Calculated properties

We ran PW91 on ordered SrHf0.5Zr0.5O3 (P4/mmm) and found that its volume is 14 Å³/atom.

We ran PBE on MoLiN2 (R3m) ((10-10) biaxial strain, ε = +2%) and found that its strain normal to the (10-10) plane is -0.840 %.